{"formula": "Sc3Rh4Al", "sg": "P4/mmm", "case": "spin-orbit: if heavy", "xc": "linear response in r2SCAN", "EPC constant λ (r2SCAN, SOC-corrected where applicable)": 0.09}